Calculated properties

| crystal | symmetry | system | method | remark | result |
|---|---|---|---|---|---|
| Cs4Rb2SbP | P-6m2 | on the lattice of Cs4K2SbP | DFT-PBEsol | - | GH 5.59 GPa; aggregate Young's modulus Y (VRH) 14.76 GPa; stiffness matrix element C11 23.47 GPa; stiffness matrix element C12 14.09 GPa; stiffness matrix element C13 6.39 GPa; stiffness matrix element C33 22.90 GPa |
| WV2CN2 | I4/mmm | - | PET-OMat-S (machine-learned potential) | - | GH 142.1 GPa; aggregate Young's modulus Y (VRH) 368.0 GPa; highest zone-center phonon frequency of the computed cell 657.9 1/cm; Poisson's ratio (Hill) 0.295; longitudinal sound velocity vl (polycrystalline) 7.168 km/s; isotropic aggregate VS 3.863 km/s |
| cubic antiperovskite Ca₃GeO | - | - | DFT (LDA) | - | GH 57.74 GPa; aggregate Young's modulus Y (VRH) 136.3 GPa; stiffness matrix element C11 152.5 GPa; stiffness matrix element C12 30.40 GPa; stiffness matrix element C44 55.63 GPa; Poisson's ratio (Hill) 0.180 |
| rhombohedral Hg₃BeS₂Se₂ | R3m, #160 | - | DFT-r2SCAN | - | GH 15.94 GPa; aggregate Young's modulus Y (VRH) 43.79 GPa; stiffness matrix element C11 73.87 GPa; stiffness matrix element C12 42.71 GPa; stiffness matrix element C13 45.46 GPa; stiffness matrix element C33 117.2 GPa |
| tetragonal Zr₄HfC₄O | I4/mmm, #139 | - | SevenNet-l3i5 (machine-learned potential) | - | GH 123.6 GPa; aggregate Young's modulus Y (VRH) 317.9 GPa; stiffness matrix element C11 400.8 GPa; stiffness matrix element C12 196.9 GPa; stiffness matrix element C13 141.6 GPa; stiffness matrix element C33 469.0 GPa |
| trigonal CaH₂Se₂ | P3̄m1, #164 | with the lattice vectors of CaH₂S₂ | r2SCAN+rVV10 | - | GH 11.69 GPa; aggregate Young's modulus Y (VRH) 31.70 GPa; stiffness matrix element C11 54.21 GPa; stiffness matrix element C12 34.79 GPa; stiffness matrix element C13 25.93 GPa |
| hexagonal GaCuU | P6̄2m, #189 | - | DFT-r2SCAN | doubtful | GH 37.80 GPa; aggregate Young's modulus Y (VRH) 99.24 GPa; stiffness matrix element C11 120.1 GPa; stiffness matrix element C12 51.59 GPa; stiffness matrix element C13 77.00 GPa; stiffness matrix element C33 172.3 GPa |
| Mg3NbIr4 | I41/amd | - | PET-OMat-S (machine-learned potential) | - | GH 85.69 GPa; aggregate Young's modulus Y (VRH) 219.5 GPa; highest zone-center phonon frequency of the computed cell 361.3 1/cm; configurational energy (P4/mmm ordering taken as zero) -0.839 meV atom⁻¹; Poisson's ratio (Hill) 0.281; longitudinal sound velocity vl (polycrystalline) 4.726 km/s |
| tetragonal Zn₄S₂SeTe | I4̄2m, #121 | - | Stillinger-Weber (force field) | - | GH 34.77 GPa; aggregate Young's modulus Y (VRH) 91.33 GPa; stiffness matrix element C11 118.0 GPa; stiffness matrix element C12 63.87 GPa; stiffness matrix element C13 63.69 GPa; stiffness matrix element C33 114.9 GPa |
| tetragonal NiMoV₂ | P4/mmm, #123 | - | PET-OMat-S (machine-learned potential) | - | GH 73.84 GPa; aggregate Young's modulus Y (VRH) 196.9 GPa; stiffness matrix element C11 302.2 GPa; stiffness matrix element C12 127.5 GPa; stiffness matrix element C13 161.9 GPa; stiffness matrix element C33 264.2 GPa |
| orthorhombic GaAu₂Mn | Pmmm, #47 | - | MACE-MPA-0 (machine-learned potential) | doubtful: it relaxed to a cell whose proportions differ from the given one's by over 8% | GH 17.63 GPa; aggregate Young's modulus Y (VRH) 49.86 GPa; Poisson's ratio (Hill) 0.414; longitudinal sound velocity vl (polycrystalline) 3.077 km/s; isotropic aggregate VS 1.178 km/s; Debye temperature ΘD from the average sound velocity 154.9 K |
| rhombohedral In₄MgSb₄S | R3m, #160 | - | PET-OMat-S (machine-learned potential) | - | GH 16.05 GPa; aggregate Young's modulus Y (VRH) 42.17 GPa; stiffness matrix element C11 63.34 GPa; stiffness matrix element C12 28.43 GPa; stiffness matrix element C13 20.72 GPa; stiffness matrix element C33 73.00 GPa |
| trigonal La₂O₃ | P3̄m1, #164 | with the lattice vectors of Pu₂O₃ | PET-OMat-S (machine-learned potential) | - | GH 59.28 GPa; aggregate Young's modulus Y (VRH) 161.2 GPa; stiffness matrix element C11 309.6 GPa; stiffness matrix element C12 213.0 GPa; stiffness matrix element C13 149.6 GPa; stiffness matrix element C33 190.9 GPa |
| tetragonal ZrOS | P4/nmm, #129 | - | DFT-r2SCAN | - | GH 93.60 GPa; aggregate Young's modulus Y (VRH) 239.3 GPa; stiffness matrix element C11 296.2 GPa; stiffness matrix element C12 134.4 GPa; stiffness matrix element C13 117.6 GPa |
| trigonal ZnHgSeTe | P3m1, #156 | - | Stillinger-Weber (force field) | - | GH 19.14 GPa; aggregate Young's modulus Y (VRH) 51.25 GPa; stiffness matrix element C11 76.59 GPa; stiffness matrix element C12 40.52 GPa; stiffness matrix element C13 38.94 GPa; stiffness matrix element C33 88.34 GPa |
| orthorhombic Hf₂SiGeO₈ | Cmmm, #65 | - | MACE-MPA-0 (machine-learned potential) | - | GH 115.6 GPa; aggregate Young's modulus Y (VRH) 293.4 GPa; Poisson's ratio (Hill) 0.269; longitudinal sound velocity vl (polycrystalline) 6.943 km/s; isotropic aggregate VS 3.901 km/s; Debye temperature ΘD from the average sound velocity 587.0 K |
| monoclinic RuNiCo₈Ir₂ | C2, #5 | - | PET-OMat-S (machine-learned potential) | - | GH 102.6 GPa; aggregate Young's modulus Y (VRH) 256.1 GPa; Poisson's ratio (Hill) 0.248; longitudinal sound velocity vl (polycrystalline) 5.083 km/s; isotropic aggregate VS 2.941 km/s; Debye temperature ΘD from the average sound velocity 426.3 K |
| Y3MnAl3Pb2 | P-62m | - | MACE-MPA-0 (machine-learned potential) | - | GH 38.76 GPa; aggregate Young's modulus Y (VRH) 97.94 GPa; stiffness matrix element C11 104.0 GPa; stiffness matrix element C12 52.42 GPa; stiffness matrix element C13 44.41 GPa; stiffness matrix element C33 132.1 GPa |
| AlMo3 | Immm | - | EAM (force field) | - | GH 78.29 GPa; aggregate Young's modulus Y (VRH) 203.3 GPa; Poisson's ratio (Hill) 0.298; longitudinal sound velocity vl (polycrystalline) 5.798 km/s; isotropic aggregate VS 3.108 km/s; Debye temperature ΘD from the average sound velocity 409.0 K |
| SrIn | P63/mmc | - | HSE12s | - | GH 13.42 GPa; aggregate Young's modulus Y (VRH) 33.23 GPa; energy difference ΔE with respect to the R3̄m phase 36.17 meV atom⁻¹; Poisson's ratio (Hill) 0.238; longitudinal sound velocity vl (polycrystalline) 3.130 km/s; isotropic aggregate VS 1.835 km/s |
| orthorhombic Sn₃In₂Mg₃ | Immm, #71 | - | PET-OMAD-S (machine-learned potential) | - | GH 10.12 GPa; aggregate Young's modulus Y (VRH) 28.25 GPa; Poisson's ratio (Hill) 0.396; longitudinal sound velocity vl (polycrystalline) 3.187 km/s; isotropic aggregate VS 1.323 km/s; Debye temperature ΘD from the average sound velocity 155.3 K |
| monoclinic Cu₆AgNi | P2/m, #10 | - | SevenNet-0 (machine-learned potential) | - | GH 36.22 GPa; aggregate Young's modulus Y (VRH) 99.73 GPa; Poisson's ratio (Hill) 0.377; longitudinal sound velocity vl (polycrystalline) 4.489 km/s; isotropic aggregate VS 1.997 km/s; Debye temperature ΘD from the average sound velocity 288.9 K |
| rhombohedral Y₅As | R3̄m, #166 | - | SevenNet-l3i5 (machine-learned potential) | - | GH 17.06 GPa; aggregate Young's modulus Y (VRH) 45.52 GPa; stiffness matrix element C11 64.46 GPa; stiffness matrix element C12 35.64 GPa; stiffness matrix element C13 34.55 GPa; stiffness matrix element C33 74.62 GPa |
| cubic CoRhMnSi | F4̄3m, #216 | - | MACE-MPA-0 (machine-learned potential) | - | GH 69.15 GPa; aggregate Young's modulus Y (VRH) 186.6 GPa; stiffness matrix element C11 256.9 GPa; stiffness matrix element C12 181.2 GPa; stiffness matrix element C44 103.5 GPa; Poisson's ratio (Hill) 0.349 |